Computed values

With HISS, we obtain for V8N (space group P42/mnm) a volume per atom of 12.0 Å^3/atom.